Calculated properties

| compound | space group | case | functional | computed energy gap [eV] | measured |
|---|---|---|---|---|---|
| cubic BiK3 | - | - | GW (G₀W₀@PBE) | 0.7 | - |
| AlGa2In3As6 | Cm, no. 8 | - | r2SCAN | 0.5 | - |
| zinc-blende InP | - | uniaxial [110] strain of -1% | PBE0 | 2.0 | unstrained InP (F-43m): band gap = 1.35 eV (300 K) |
| AlBN2 | P3m1, no. 156 | - | PBE | 4.0 | - |
| WHfO4 | Pc, no. 7 | at 7.5 gigapascals | PBEsol | 0.0 | - |
| rutile ZnF2 | - | - | PBE0@PBE | 6.8 | band gap = 7.0 eV |
| Sc2Ge2S5 | P-3m1 | - | LDA | 0.7 | - |
| GeSi2O6 | C2, no. 5 | under biaxial strain of +1.5% in the (001) plane | PBE0@PBE | 7.2 | - |
| ordered AlP0.5As0.5 | P-4m2, no. 115 | applied [001]–[110] shear of +1.5% | HSE06 | 2.2 | - |
| anatase-type SnO2 | I4_1/amd, no. 141 | - | HSEsol | 3.2 | SnO2 (P42/mnm): band gap = 3.6 eV (0 K) |
| ScInSe2Te | - | sheet | r2SCAN | 0.6 | - |
| ZrO2 | P4_2/nmc, no. 137 | - | GW (G₀W₀@PBE) | 5.5 | band gap = 5.8 eV (tetragonal) |
| HfTaSe4 | P2/m, no. 10 | - | rev-vdW-DF2 | 0.0 | - |
| zinc-blende PbS | - | - | HSE06 | 1.2 | PbS (phase not stated): band gap = 0.41 eV (bulk crystal) |
| rock-salt RbI | Fm-3m | at 3 GPa | PBE0@PBE | 5.9 | RbI (NaCl structure, Fm-3m) at ambient pressure: band gap = 6.15 eV |
| ordered Ba0.5Sr0.5Hf0.5Zr0.5O3 | F-43m, no. 216 | - | SCAN | 4.0 | - |